Computed values

Calculations on a pseudomorphic Zr overlayer on Ta(100) with r2SCAN+rVV10 (remark: this method missed its lab check on wetting) yield a film growth energy per atom for ML 1 with unstrained bulk metal as the reference (negative sign = wetting) of -0.84 eV, a per-atom energy of added monolayer 2 with the unstrained bulk metal as zero of 0.30 eV, a per-atom energy of added monolayer 3 with the unstrained bulk metal as zero of 0.01 eV, a γ(1 ML/substrate) − γ(bare substrate), with μ_metal = E_bulk of -1.23 J m⁻², a monolayer binding energy per adatom, relative to atoms in vacuum, for the first ML (> 0 if bound) of 6.79 eV and an energy per atom to bury the first monolayer beneath the top substrate layer of 1.57 eV.
With HSE06 on r2SCAN geometries, we obtain for an O atom (bonded to 1 In, 1 Ga and 2 Zn; 3.23 Å from the defect) at an O vacancy (charge 0; the missing O was bonded to 1 In, 1 Ga and 2 Zn; nearest metals In at 1.5 Å, Zn at 2.2 Å, Zn at 2.3 Å, Ga at 2.7 Å and Zn at 3.5 Å) in amorphous In-Ga-Zn oxide (In:Ga:Zn = 1:1:2) (remark: such values missed their lab check; a learned potential made the glass) a NQCC C_Q for ¹⁷O of 3.08 MHz.
With r2SCAN+rVV10, we obtain for the reaction Si-CH3 + NH3 → Si-NH2 + CH4 of one molecule with one Si-CH3 bond in organosilicate glass (SiCOH) with two methyl groups to three Si (modelled as Si27C18O45H54) (at one 1.83 Å bond picked for a low product, with the attacked Si bonded to 3 O and 1 C, and the leaving C to 3 H and 1 Si at angles of 110°, 111° and 113° to the bond) (remark: the glass is a bond-switching model) a zero-point energy correction to the pre-reaction complex energy (relative to the free gas and the empty glass) of 0.07 eV, a zero-point energy (ZPE) contribution to the transition state energy, referenced to the isolated molecule and the empty glass of -0.03 eV and a zero-point contribution to the reaction energy (referenced to the isolated molecule and the empty glass, by-product in the gas phase) of -0.01 eV.
With ωB97M-V/SMD//B3LYP-D4, we obtain for Ga–P bond cleavage in GaCl₂(H₂O)-PH₂ (a cluster model of GaP) by OH⁻ in aqueous solution (hydrolytic pathway, 1 M etchant, 3 added explicit waters) (remark: this method missed its lab check; includes the metal's uptake of water; the metal may hold too few waters) an electronic energy change on forming the reactant complex from the isolated reactants of -136.3 kJ mol⁻¹, an electronic energy of the transition state relative to the separated reactants (Ga-O forms, Ga-P breaks and H transfer) of -22.0 kJ/mol and an electronic energy of the product complex relative to the isolated reactants of -130.0 kJ mol⁻¹.
Calculations on Pt₂B (P6₃/mmc) with rev-vdW-DF2 (remark: not checked against measurements) yield a ΔE_f of -0.17 eV/atom.
Calculations on the band of the skeletal bend at Hf bonded to five O (mixed with the Hf-O stretch of O bonded to two Hf; skeletal bend at Hf bonded to seven O; the higher in wavenumber of 2 such; one mode per cell) at the reacting site after the step O-H* + Hf(OMe)4 → O-Hf(OMe)3* + MeOH on hydroxylated (1̄11) surface of monoclinic HfO₂ with 2.3 terminal OH/nm² and 2.3 bridging OH/nm² (1.3 nm² surface cell) with rev-vdW-DF2 (remark: not checked against measurements; the product may have lower forms) yield an infrared band strength per cell for out-of-plane polarisation of 39 km/mol.
With HSE06 hybrid DFT, we obtain for the hafnium-vacancy pair (Hf_Si–V_O) in alpha-quartz silicon dioxide (P3₂21) (charge -1, spin 1/2, about C1 symmetry, nucleus: Si with 4 O at 1.58 to 1.63 Å, 3.23 Å from the atom with the most spin) (remark: a lower, rearranged state exists; the isotropic part lacks core polarization) an eigenvalue of A(²⁹Si) closest to zero of -11.1 MHz, a ²⁹Si A-tensor principal component of second-largest magnitude of -11.8 MHz and a largest-magnitude principal value of the ²⁹Si hyperfine tensor of -14.0 MHz.
Calculations on the pre-addition complex of MoO₂Br₂ with HCHO en route to Mo(HCOO)(OH)Br₂ in the gas phase (spin multiplicity 1) with PBE0-D3(BJ)//ωB97X-D3(BJ) (remark: not checked against measurements) yield a ΔH(298 K) relative to separated reactants of -27.0 kJ mol⁻¹.
With PBE0-D3(BJ), we obtain for the gas-phase reaction AlH2(NiPr2) → AlH + HNiPr2 (remark: not checked against measurements) a reaction enthalpy change, ΔH_rxn (298 K) of 202.4 kJ mol⁻¹ and a reaction entropy ΔS_r (298 K, 1 bar) of 152 J/(mol K).
Calculations on SrCu4As2 (R-3m) (r2SCAN structure) with r2SCAN+SOC + Boltzmann transport with a constant mean free path (remark: the same calculation in r2SCAN missed its lab check) yield an apparent Hall density at T = 295 K based on the magnitude of the average R_H of 1.12 ×10²² cm⁻³ and a Hall mobility μ_H at 295 K per nanometer of mean free path of 1.73 cm²/Vs.
Calculations on dissociation of adsorbed WOI₃ into WOI₂* and I* on Si-terminated t-WSi₂(112) (tetragonal) with RPBE//rev-vdW-DF2 (remark: the surface itself rearranges; the top lies below the separated reactants or products) yield a forward barrier E_a,fwd, referenced to the adsorbed reactant of -0.02 eV.
Calculations on interstitial hydrogen in amorphous indium gallium zinc oxide (In:Ga:Zn = 2:3:1) (charge +1, hydroxyl configuration, O coordinated to Ga at 1.88 Å and In at 2.15 Å, second-nearest O to H at 1.89 Å) with r2SCAN meta-GGA (remark: a learned potential made the glass; this method's wavenumbers just missed their lab check) yield a harmonic O–H bond-stretching wavenumber of 3292 1/cm, an oxygen–hydrogen bond length of 0.988 Å and a Bader atomic charge of H of 0.61 e.
Calculations on an unsupported (100) film with a thickness of 3.07 nm, made of NiSi (nickel monosilicide) (Pnma) (48 atomic planes, both surfaces ending in Si 0.87 Å above the adjacent Ni plane as cut) with r2SCAN meta-GGA yield a relaxed interlayer spacing d_1,2 (layers numbered from the top) of 0.813 Å, a relaxed interlayer spacing d_2,3 (layers numbered from the top) of 0.068 Å and a relaxed interlayer spacing d_3,4 (layers numbered from the top) of 0.773 Å.
Calculations on an MFM capacitor at 0 V (ferroelectric: tetragonal P4mm PbTiO₃ (001), both electrodes: Pt (001)) (25 cation planes thick, ending in PbO, fcc Pt strained to fit the film, abrupt single-domain model) with r2SCAN+rVV10 (remark: not checked against measurements) yield an out-of-plane polarization at the film center normalized to the bulk value of 98 %.
With HSE06-D3(BJ)//r2SCAN+rVV10, we obtain for the ligand transfer F* + GaCl3 → Cl* + GaFCl2, which hands Cl to a top Zr atom (originally bonded to 5 F and 3 O) on fluorinated m-ZrO₂(1̄11), F areal density 18.0 × 10¹⁴ cm⁻² (1.33 nm² supercell) (remark: not checked against measurements; the starting site has a lower form; the surface is metastable, as it has a lower form) a pre-reaction adsorption energy, negative for a bound state of -1.14 eV.
With r2SCAN+rVV10, we obtain for rutile-structured TiO₂ with 1 calcium substituted for titanium and 2 interstitially incorporated hydrogen per 16 formula units (most favorable arrangement found, P1 symmetry, no external stress) (remark: not checked against measurements; the rutile cell can't hold a distortion that may lower it) a mean Ti–X distance (X = bonded atom) of 1.947 Å, a min. Ti bond length of 1.809 Å, an effective coordination number (ECoN) of Ti of 5.6, a largest deviation of Ti from its ideal lattice site of 0.23 Å, a mean Ca–X distance (X = bonded atom) of 2.222 Å and a min. Ca bond length of 2.195 Å.